Computed values

* (101) face of alpha-cristobalite (SiO2) bearing 4.9 fluorine atoms per square nanometer, surface Si atom (bonded to 3 O and F, and to O of the adsorbate; 1.3 Å below the adsorbate-free surface's top heavy atom) beside intact adsorbed AlMe2(OiPr), θ = 0.61 nm⁻²: r2SCAN+rVV10 shortest Si-O bond distance 1.63 Å, longest Si–O bond length 1.89 Å, interatomic distance between bonded Si and F atoms 1.64 Å, r(Si_surf–O_ads) 1.72 Å